DFT results

Task: estimate the r2SCAN+rVV10 result for a surface Al atom (bonded to 3 N, and to Cl of the adsorbate; level with the adsorbate-free surface's top heavy atom) beside intact adsorbed AlMe2Cl on bare AlN(10$\bar{1}$0) surface (surface concentration Γ = 1.08 nm⁻²) (remark: at best metastable, as a reacted form is lower).
Answer: distance from Al to its nearest bonded N neighbour 1.78 angstrom, longest Al-N bond distance 1.89 angstrom and Al–Cl bond length to the adsorbate 2.36 angstrom